Calculated properties

We ran r2SCAN+rVV10 on SiMe2Cl2 adsorbed on bare Rh(111) (molecularly adsorbed at 1.01 per nm²) (remark: at best metastable, as a reacted form is lower in r2SCAN+rVV10) and found that its shortest bond from adsorbate Cl to surface Rh is 2.60 Å, its largest change in Si-Cl bond length on adsorption is 0.025 Å and its largest change in Si-C bond length on adsorption is -0.010 Å.